| Crystal | Symmetry | System | Theory | Remark | Result |
|---|---|---|---|---|---|
| an isolated pair of neutral V and Zn atoms | - | lowest electronic state found, relative to the separate atoms | scalar-relativistic ωB97M-V | not checked against measurements | pair potential V(r) at r = 1.2 Å 36.67 eV; pair potential V(r) at r = 1.3 Å 24.36 eV; pair potential V(r) at r = 1.4 Å 16.48 eV; pair potential V(r) at r = 1.5 Å 11.25 eV; pair potential V(r) at r = 1.6 Å 7.699 eV; pair potential V(r) at r = 1.8 Å 3.604 eV |
| O vacancy near the amorphous SiO2/amorphous InGaZnO4 interface | - | 6.4 Å into the amorphous InGaZnO4 from interface 1, total charge 0, reaction: the O vacancy + H2 → 2 H on its cations | r²SCAN + harmonic transition-state theory | one path at one site in one model; may include a change elsewhere in the stack; only H's modes are counted, with one too many at the saddle; no tunnelling; not checked against measurements | k_r,H/k_r,D at 125 °C 1.0; k_r,H/k_r,D at 400 °C 1.0 |
| Bi_3 adsorbed on a 2D h-BN monolayer | - | unreacted with the surface | rev-vdW-DF2 | the same calculation in r2SCAN+rVV10 missed its lab check | energy of the heaped or upright form less the flat-lying form 0.13 eV |
| pristine Ir(111) | - | C atom (in CO; bonded to O, and to Ir of the surface; one of 2 alike) of the adsorbed product of the step W(CO)5* → W(CO)4* + CO* (earlier: W(CO)6 dissociates at its bond to CO), at a coverage of 0.98/nm² | r²SCAN on r²SCAN+rVV10 geometries | the product may have lower forms | Bader atomic charge q(C) in the electronic ground state 1.01 e; Bader charge on C in the core-hole state, including the charge of the hole 0.30 e; Bader electrons gained by the adsorbate upon core-hole creation (overestimates the charge transfer) 1.12 |
| CH3NC(CH2)NCH3 adsorbate on Ru(10-11) | - | - | RPBE//rev-vdW-DF2 | the same calculation in rev-vdW-DF2 missed its lab check | energy of formation from CH4(g), NH3(g) and H2(g) 5.10 eV |
| non-crystalline InGaZnO4 formed by cooling at 3 kelvin per picosecond | - | Ga atom (bonded to 4 O; 3.26 Å from the defect) at an O vacancy (charge +2; the missing O was bonded to 2 In, 1 Ga and 1 Zn; nearest metals Zn at 2.0 Å, In at 2.4 Å, Ga at 2.6 Å, In at 2.8 Å and Zn at 3.2 Å) | LAK on r²SCAN geometries | such values missed their lab check; a learned potential made the glass | quadrupole interaction constant C_Q of the ⁷¹Ga nucleus 9.3 MHz |
| c-silicon | - | substitutional iridium dopant (Ir_Si), zero net charge, N↑ − N↓ = 1 | r2SCAN | rough, as its electronic state depends on the k-points | d_Ir–Si (3 nearest Si) 2.31 angstrom; longitudinal force constant Φ_L(Ir–Si) for the 3 Si atoms nearest to Ir 10.8 eV/Å²; 4th shortest Ir–Si interatomic distance 2.33 angstrom; spring constant along the line from iridium to the 4th closest silicon atom 10.1 eV/Å² |
| gas-phase ion-pair formation e⁻ + InMe(vinyl) → In(vinyl)⁺ + CH3⁻ + e⁻ | - | - | ωB97M-V//ωB97X-D3(BJ) | not checked against measurements | thermodynamic threshold energy at 0 K 8.56 eV |
| HfZrO4 | Pc | Al on Hf's site next to F on O's site, an ordered alloy, in its lowest form at each charge | DD-r²SCAN | not checked against measurements | P_min (q = -2, E_F at VBM), lowest principal value of the elastic dipole tensor P_ij (P > 0 for expansion) 0.4 eV; elastic dipole P_mid (intermediate eigenvalue, positive for outward expansion of the crystal), charge -2, E_F = VBM 4.0 eV; highest elastic dipole principal value for the defect with charge -2, Fermi level at the top of the valence band (expansion positive) 10.2 eV |
| amorphous silicon oxycarbide with 9% C and no H (modelled as Si42C10O64) | - | reaction Si-C + H2O → Si-OH + H-C of one molecule with one Si-C bond, at one 1.87 Å bond picked as typical, with the attacked Si bonded to 2 O and 2 C, and the leaving C to 4 Si at angles of 101°, 105° and 127° to the bond | r²SCAN on r²SCAN+rVV10 geometries | the same calculation in r2SCAN+rVV10 missed its lab check on reaction energies; the glass is a bond-switching model | product-state energy with the free molecule plus empty glass as the zero of energy (negative = more stable) 1.53 eV |
| Al(CH3)F2 on the mixed aluminum/iridium-terminated IrAl (110) surface | - | - | detailed balance with unit sticking on optB88-vdW//rev-vdW-DF2 | the same calculation in rev-vdW-DF2 missed its lab check on binding energies | log10 of the rate constant for desorption in s⁻¹ at 200 °C -4.2; log10 of the rate constant for desorption in s⁻¹ at 300 °C -0.4; log10 of the rate constant for desorption in s⁻¹ at 400 °C 2.3 |
| gaseous Si(OCH3)2(CH2CH2CH3)(cyclo[NSiH2NHSiH2]) | - | - | ωB97X-D3(BJ) | - | total dipole moment 0.58 D |
| stack of monoclinic HfO2(010) between TiN(001) electrodes | - | interface no. 2 | LAK | one small model of the interface; the same calculation in HSE06 failed its lab check | SBH for electrons at the metal/oxide contact 0.89 eV |
| ZrF4 (β polymorph), (100) surface | - | reaction Zr(OCH3)2* + 2 F* → Zr vacancy + ZrF2(OCH3)2(g) at a top Zr atom (originally bonded to 6 F), 1.54 nm² surface cell | RPBE//r²SCAN+rVV10 | not checked against measurements; a state may be metastable | E_des(etch product) 0.86 eV |
| HfCp2Cl2 adsorbed on amorphous HfO2 with 6.7 OH per nm² | - | molecular adsorption, coverage 0.84 nm⁻² | RPBE-D3//r²SCAN+rVV10 | not checked against measurements; one small patch, and a learned potential made the glass | adsorbate binding energy E_b (more negative = stronger binding) -1.39 eV |
| amorphous In-Ga-Zn-O (In:Ga:Zn = 3:2:1) | - | O atom (bonded to 2 In and 1 Zn; 3.36 Å from the defect) at interstitial H (charge +1; as a hydroxyl; nearest metals Ga at 2.4 Å, Zn at 2.5 Å, Ga at 3.1 Å, In at 3.2 Å and Zn at 3.7 Å) | r2SCAN | not checked against measurements; a learned potential made the glass; without the cell's charged background, about 0.2 eV higher per unit of positive charge; with the core hole its sign may differ | ΔE_B(O 1s, initial state) with respect to the pristine-film O average -0.11 eV; initial-state oxygen 1s core-electron binding energy minus that of the same atom without the defect 0.26 eV |
| amorphous In-Ga oxide (In:Ga = 3:1) | - | H atom (neighbours Ga at 1.62 Å (which has 3 O), In at 2.01 Å (5 O); nearest O at 2.75 and 2.76 Å) at an O vacancy holding one H (charge +1; as H on metal; the missing O was bonded to 1 In and 2 Ga; nearest metals Ga at 1.7 Å, In at 2.2 Å, Ga at 2.4 Å, Ga at 2.7 Å and Ga at 3.5 Å) | HSE06 on r²SCAN geometries | such values missed their lab check, which had only other elements; a learned potential made the glass | electric quadrupole coupling constant C_Q of the ²H nucleus 0.069 MHz; η_Q 0.35 |
| adsorbed Ni(CO)4 on NiAl(110) (mixed Al/Ni termination, CO precoverage 6.4 nm⁻²) | - | surface cell area 0.94 nm² | optB88-vdW//rev-vdW-DF2 | the same calculation in rev-vdW-DF2 missed its lab check on clean surfaces | adsorption energy ΔE_ads (exothermic negative) -0.50 eV |
| Mn segregated at the fcc Cu Σ5 (310)[001] symmetric tilt GB | - | solute in place of Cu, solute density per area 1.24 nm⁻² | LDA + Landauer transport | the same calculation in r2SCAN missed its lab check on pure metals' clean boundaries; the functionals differ widely on the added resistance; what a magnetic solute adds depends strongly on the functional; may not be converged | spin-up resistance-area product 0.302 fΩ m²; spin-down RA product 0.439 fΩ m² |
| (001)-(2×1) surface of Si with a Ge surface layer one atom thick, clean away from the reaction site | - | reaction Ge2H5* → GeH2* + GeH3* (decomposition of an adsorbed fragment; the group's GeH3 moves to a surface Ge atom that is three or more bonds from its site, and its Ge atom bonds to a surface Ge atom that is bonded to its site) at the two atoms of one dimer (Ge-Ge2H5 and Ge-H), 2.36 nm² surface cell | rev-vdW-DF2//r²SCAN+rVV10 | not checked against measurements; other bonds change too | Δ_rE -0.62 eV |
| a (100) superlattice of rutile TiO2 and HfO2 | - | 1 and 1 cation planes in turn, stress-free, space group Cmm2 | PBEsol | not checked against measurements; its symmetry isn't settled; a negative frequency is imaginary | lowest Γ-point optical phonon frequency (24-atom cell, no LO-TO splitting) -11 1/cm; highest optical phonon frequency at q = 0 (24-atom cell, no non-analytical correction) 812 1/cm |
| gaseous SiCl3(NH2)⁺ | - | doublet, cation of: aminotrichlorosilane | ωB97X-D3(BJ) | - | maximum Hirshfeld N_α − N_β on one Cl atom 0.10; Hirshfeld spin population of the amido group 0.86 |
| the aqueous cleavage of the Si-N bond of Si(CH3)(NH2)2-NHSiH3 (a cluster model of SiCN) by acid hydrolysis with H3O⁺ | - | 3 further explicit waters, etchant at 1 mol/L, associative path | r²SCAN-D4/SMD//B3LYP-D4 | this method missed its lab check; the change with temperature is unreliable; probably overstates the barrier, as another protonated group would leave first; ωB97M-V's Si-N barriers are far below those from measured etch rates | log10 k (Eyring, per bond, k in s⁻¹, 80 °C, 1 M etchant) 3.6; log10 k (Eyring, per bond, k in s⁻¹, 160 °C, 1 M etchant) 5.1 |
| Si(110) under nitrided SiO2 | - | Si dangling bond (backed by three Si, a centre of the Pb family) near the interface, z = 1.0 Å into Si, with z = 0 at interface 2 | HSE06 | one site in one model; this method failed its lab check | effective correlation energy U (negative for negative-U behavior), charge state 0 0.84 eV |